| formula | symmetry | case | theory | remark | result |
|---|---|---|---|---|---|
| Ru(EtCp)2 adsorbed on Al-terminated RuAl(100) | - | - | detailed balance with unit sticking on rev-vdW-DF2 | this method missed its lab check on binding energies | desorption rate constant at 200 °C, log10(k/s⁻¹) 10.1; desorption rate constant at 300 °C, log10(k/s⁻¹) 11.3; desorption rate constant at 400 °C, log10(k/s⁻¹) 12.2 |
| an interstitial O2 molecule in amorphous In-Zn oxide (In:Zn = 1:3) | - | at a site beside a void where it rests at charge 0 as a triplet O2 molecule, with O bonded to no metal, and O bonded to Zn at 2.47 Å | r2SCAN | a learned potential made the glass; not checked against measurements, and a related check on crystals missed; one site in one model; includes a lasting rearrangement of the glass | effective electron–electron correlation energy U 0.23 eV |
| bare InP (110) substrate | - | Cl atom (in Cl3Hf; bonded to Hf; Cl-Hf 2.28 Å) of the adsorbed product of the step HfCl4 → HfCl3* + Cl*, coverage = 0.68/nm2 | r2SCAN on r2SCAN+rVV10 geometries | the product may have lower forms | net Bader charge of the chlorine atom in the ground state -0.55 e; final-state Bader charge of Cl, including the core-hole charge 0.12 e; ΔN_Bader of the adsorbate (core-hole state minus ground state, overestimates charge transfer) 0.35 |
| the sublimation 1/2 Al2(OSiMe3)2Cl4(s) → AlC3Cl2H9OSi(g) | - | molecular crystal, space group P21/c, 2 formula units per primitive cell | rev-vdW-DF2 | this method missed its lab check on differences between like compounds; this functional's sublimation energies depend on the pseudopotentials | electronic energy change on sublimation (no vibrational terms) 196.5 kJ/mol; enthalpy of sublimation at 298 K 190.4 kJ/mol |
| interstitial O₂ molecule in a-InZnO with In:Zn = 2:1 | - | site: beside a void, form at q = 0: triplet O₂, metal bonds: none on either O, EC − EF = 0 eV, reference: O₂(g) | DD-PBE0 | a learned potential made the glass; not checked against measurements, and a related check on crystals missed; without dispersion; one site in one model | formation energy in charge state 0 0.58 eV; formation energy in charge state -1 -0.31 eV; formation energy in charge state -2 -0.26 eV |
| h-ZrRuP | P-62m | geometry optimized at the r²SCAN level | r2SCAN | - | (ρ₀λ)_a, constant mean free path 32.4 ×10⁻¹⁶ Ω m²; (ρ₀λ)_c, constant mean free path 7.64 ×10⁻¹⁶ Ω m²; ρ0λ from the directionally averaged conductivity in the constant-mean-free-path approximation 15.6 ×10⁻¹⁶ Ω m² |
| gaseous TaO(NH2)2⁻ | - | singlet, anion of: diamidooxotantalum | ωB97X-D3(BJ) | - | distance between the tantalum and oxygen atoms 1.739 Å; centre-to-ligand Ta–N distance 2.029 Å; N–Ta–N angle 137 °; ∠N–Ta–O 111 ° |
| pristine Cu(111) | - | reaction [C4H9S]* + AlCl3 → Cl* + [C4H9S]AlCl2 at a full inhibitor layer of butanethiol (bound by BuSH → C4H9S* + ½ H2; 6.1 per nm²), 1.48 nm² periodic slab, gas held at 10 Pa | transition-state theory on r2SCAN+rVV10 | not checked against measurements; with estimated vibrations | base-10 logarithm of the per-site net rate in s⁻¹ at 150 °C, assuming no competing reactions -19.5; base-10 logarithm of the per-site net rate in s⁻¹ at 250 °C, assuming no competing reactions -15.7; base-10 logarithm of the per-site net rate in s⁻¹ at 350 °C, assuming no competing reactions -13.0 |
| gas-phase dissociative ionization e⁻ + SiH3(SiMe3) → SiH3 + SiMe3⁺ + 2 e⁻ | - | - | PBE0-D3(BJ)//ωB97X-D3(BJ) | not checked against measurements | Eth (thermochemical, 0 K) 9.48 eV |
| interstitial O near the a-SiO₂/a-InGaZnO₄ interface | - | 0.4 Å into the amorphous InGaZnO4 from interface 2, bonded to 1 O + 1 Si at charge +1, bonded to 1 Si + 1 Zn at charge -2 | HISS | one site in one model; a metastable level in HSE06; the glass itself may hold the carrier; the defect moves or rebonds away from this site; the same calculation in HSE06 missed its lab check | defect level (0/-1) above EV of a-InGaZnO₄ 2.63 eV |
| HMe-amd adsorbed on Al/Ni-terminated NiAl(110) | - | HMe-amd: N,N'-dimethylacetamidine | RPBE//rev-vdW-DF2 | the same calculation in rev-vdW-DF2 missed its lab check | adsorption energy, with more negative values meaning stronger binding 0.29 eV; formation energy taking CH₄(g), NH₃(g) and H₂(g) as reference states 5.62 eV |
| In-doped wurtzite Ga₀.₇₅Sc₀.₂₅N with In on 12.5% of cation sites | - | zero stress, one Ga₃₀Sc₁₂In₆N₄₈ special quasirandom structure (SQS) | r2SCAN+rVV10 | - | mass density ρ 5.535 g/cm³; effective polar phonon frequency normal to the c axis 530 cm⁻¹; effective polar phonon frequency along c 471 cm⁻¹ |
| reaction Ru(EtCp)(dmpd)* → Ru(CH3C(CH)CHC(CH2)CH3)(EtCp)* + H* on Ru(0001) precovered with 5.0 H per nm² | - | 1.59 nm² cell, dmpd: 2,4-dimethylpentadienyl | harmonic transition-state theory on RPBE//rev-vdW-DF2 | the search may have missed a lower arrangement of the layer; any barrier to entering the layer is left out; may be too fast, as any rise to the separated fragments isn't counted | log10 of the reactive sticking probability at 300 °C, assuming no blocking by the layer -19.5 |
| exchange reaction IrCl₃(g) + Zn(C₂H₅)₂(g) → Ir(C₂H₅)Cl₂(g) + Zn(C₂H₅)Cl(g) | - | - | transition-state theory with Eckart tunneling on r2SCAN-D4//ωB97X-D3(BJ) | not checked against measurements; overstated, as the saddle lies below the reactants; strong spin-orbit coupling is left out | log10 k at 100 °C (high-pressure limit, k in cm³ molecule⁻¹ s⁻¹) -9.6; log10 k at 200 °C (high-pressure limit, k in cm³ molecule⁻¹ s⁻¹) -9.8; log10 k at 300 °C (high-pressure limit, k in cm³ molecule⁻¹ s⁻¹) -10.5; log10 k at 400 °C (high-pressure limit, k in cm³ molecule⁻¹ s⁻¹) -11.2 |
| GaEt3 adsorbed on β-Si3N4(0001) with 6.0 F and 6.0 NH per nm² | - | coverage 0.67 per nm², intact | HSE06-D3//r2SCAN+rVV10 | not checked against measurements | Ead (negative values indicate attraction to the surface) -0.78 eV |
| c-Si | - | defect pair of interstitial Fe and interstitial H, M_tot = 2 μ_B at q = +1, M_tot = 3 μ_B at q = 0, metastable state at q = 0 | r2SCAN | this method missed its lab check | ε(+/0) − Ev 0.65 eV; Ec − ε(+/0) 0.13 eV |
| the gas-phase ion-pair formation e⁻ + SiCl2(NH2) → SiCl(NH2)⁺ + Cl⁻ + e⁻ | - | - | PBE0-D3(BJ)//ωB97X-D3(BJ) | not checked against measurements | Eth (thermochemical, 0 K) 8.17 eV |
| atomic O on the Si-terminated tetragonal WSi2(112) surface | - | weakest-bound of 4 O_ads per cell (4.8 nm⁻²), lowest-energy site, the rest coadsorbed | rev-vdW-DF2 | - | largest O-induced displacement of a host atom (all O atoms in the cell combined) 0.46 Å; energy needed to deform the host lattice to accommodate all O atoms in the cell 1.54 eV |
| Si2ON2 | Cmc21 | Pt on Si's site | DD-RSH-CAM | - | zero-phonon line energy E_ZPL for capture of an electron by the defect with charge 0 4.91 eV; lattice reorganization energy λ (e⁻ capture, initial q = 0) 0.87 eV; mean energy of the phonons coupled to electron capture by a center of charge 0 109 meV; HR factor S, lower limit (e⁻ capture, charge state 0) 8.0; classical electron capture barrier ΔEb (initial charge 0) 4.66 eV; emission maximum assuming radiative electron capture by a center of charge 0 4.04 eV |
| 3C-SiC | F-43m | interstitial N, 3C polytype, charge 0, spin 1/2, about C2v symmetry, nucleus: C with 4 Si at 1.90 to 1.92 Å, 3.08 Å from the atom with the most spin, mean of 2 alike | PBEsol on HSE06 geometries | - | ¹³C Fermi contact term a 5.99 MHz; dipolar ¹³C hyperfine coupling constant T (A∥ = a_iso + 2T) 1.05 MHz; spin density integrated over the atom's Voronoi cell 0.010 electrons |
| amorphous Al₂O₃ surface with an OH density of 7.2 nm⁻² | - | reaction O-H* + MoO2Cl2 → O-MoO2Cl* + HCl at a full inhibitor layer of 1-octanethiol (bound by OctSH + OH* → C8H17S* + H2O; 4.5 per nm²), less one molecule per cell,, 1.11 nm² supercell | HSE06-D3(BJ)//r2SCAN+rVV10 | not checked against measurements; one patch of a glass that a learned potential made; the slab has a lower form | ΔETS (vs. separated reactants) -0.25 eV; barrier height measured from the adsorbed state 1.08 eV; reaction energy to the fully separated products, referenced to the separated reactants -0.02 eV |
| the aqueous cleavage of the Ge-Te bond of GeH2(OH)-TeGeH3 (a cluster model of GeTe) by HBr | - | 3 further explicit waters, etchant at 1 mol/L, its parts already together, direct path with no adduct | ωB97M-V/C-PCM//B3LYP-D4 | this method missed its lab check; the vibrations don't confirm a saddle | largest free energy barrier at 25 °C measured from the reactants or any preceding minimum 70.7 kJ/mol; lg(k/s⁻¹) per bond from Eyring theory at 25 °C and c(preassociated etchant) = 1 mol/L 0.4 |
| amorphous InGaO_x (In/Ga = 1/1) | - | O atom (bonded to 3 Ga; 1.45 Å from the defect) at an O vacancy (charge +2; the missing O was bonded to 1 In and 2 Ga; nearest metals Ga at 1.7 Å, Ga at 1.8 Å, In at 2.1 Å, Ga at 3.0 Å and Ga at 3.2 Å) | LAK on r2SCAN geometries | such values missed their lab check; a learned potential made the glass | ¹⁷O C_Q 4.14 MHz |
| B-Ta₂O₅ | - | interstitial W | HSE06 | a lower state may be missing; spin-orbit coupling matters here, and is left out; less sure for a partly filled d or f shell; a charge may not be stable; the host's gap is unsure; this method missed its lab check | ε(2+/+) − Ev 3.62 eV; Ec − ε(2+/+) 1.14 eV; ε(+/0) − Ev 3.82 eV; Ec − ε(+/0) 0.94 eV |